Formula & Symmetry & Method & Remark & Highest-frequency Γ mode without LO–TO splitting [cm^-1] \\
\hline
MgHfPd2 & Fm-3m & BEEF-vdW & without LO-TO splitting & 250 \\